formula  symmetry  system  theory  remark  result
germanium–hydrogen bond cleavage by HF in aqueous media for germanium modeled as a GeH(GeH3)(OH)–H cluster  -  3 further explicit waters, etchant at 1 mol/L, direct path with no adduct  ωB97M-V/SMD//B3LYP-D4  this method missed its lab check  Eel(reactant complex) − Eel(separated reactants) -33.0 kJ/mol; electronic energy of the transition state relative to the separated reactants (Ge-F forms, Ge-H breaks and 4 H transfers) 82.6 kJ/mol; electronic energy of the post-reactive complex measured from the reactants at infinite separation -41.4 kJ/mol
gaseous Mo(SiClF2)Cl3  -  -  ωB97X-D3(BJ)  -  μ_tot 2.57 D
cubic Cu  #225  in compression along [111], other stresses relaxed  r²SCAN  -  interatomic distance of the Cu-Cu neighbours stretched most by the load at 0% strain in compression 2.527 Å; interatomic distance of the Cu-Cu neighbours stretched most by the load at 0.8% strain in compression 2.532 Å; interatomic distance of the Cu-Cu neighbours stretched most by the load at 2% strain in compression 2.541 Å; interatomic distance of the Cu-Cu neighbours stretched most by the load at 4% strain in compression 2.558 Å; interatomic distance of the Cu-Cu neighbours stretched most by the load at 6% strain in compression 2.578 Å; interatomic distance of the Cu-Cu neighbours stretched most by the load at 8% strain in compression 2.603 Å
interstitial N at the Σ11 (113)[1-10] STGB in CaF2-type NiSi2  -  most stable interstitial site, one solute atom per 0.72 nm²  r²SCAN  not checked against measurements  solute segregation energy from a bulk interstitial position in NiSi2 (negative for binding) -1.74 eV
Si  -  substitutional manganese dopant (Mn_Si), net spin 4 μB at charge -1 and 5 μB at charge -2  DD-r2SCAN  -  (2-/-) thermodynamic transition level above the valence band edge 1.03 eV; (2-/-) thermodynamic transition level below the conduction band edge 0.12 eV
low-density amorphous InGaZnO4 (5.24 g/cm³)  -  O atom (neighbours Zn at 1.88 Å (which has 3 O), Zn at 1.89 Å (4 O), Zn at 2.08 Å (4 O), In at 2.17 Å (5 O)), defect-free, quenched sample 1, 1 eV broadening, energy scale calibrated to ZnO's measured peak  r2SCAN with half a core hole  such values missed their lab check; a learned potential made the glass  O K-edge absorption threshold (taken at a cross-section of 0.25 Mb) 532.46 eV; O K-edge XAS centroid (528–548 eV) 538.90 eV; oxygen K-edge absorption peak energy (1st of 3 peaks) 534.3 eV; O K-edge XAS peak position (peak 2 of 3) 537.5 eV; O K-edge absorption peak energy (3rd of 3 peaks) 544.7 eV
a 6-atom Cu cluster on bare WC(0001), ending in W  -  lowest form found, unreacted with the surface  PBEsol  the same calculation in r2SCAN+rVV10 missed its lab check; a larger cell may hold a lower, longer shape  energy per atom to break the cluster up completely into isolated adatoms on the surface 0.27 eV; binding energy of one atom to the rest of the adsorbed cluster, relative to an isolated adatom (positive if bound) 0.33 eV; ΔE per atom relative to bulk metal 0.06 eV; mean adsorption energy per atom relative to free atoms (positive = exothermic) 4.02 eV; ΔE of fission into supported clusters of size 4 and 2 0.66 eV; ΔE of fission into supported clusters of size 3 and 3 0.56 eV
freestanding (111)-oriented film of cubic HfO2 (P-43m, 4 cation layers thick)  -  bare, held to its symmetry  r2SCAN+rVV10  not checked against measurements; keeps its phase only while its symmetry is held  tensile (+) or compressive (−) surface stress along the cell's 7.16 Å axis 5.95 N/m; surface stress perpendicular to the 7.16 Å cell edge (tensile positive) 5.94 N/m; abs. shear surface stress (along the 7.16 Å cell axis) 0.01 N/m